MgC2 [C2/m] by r2SCAN-L → calculated minimum direct band gap 3.770 eV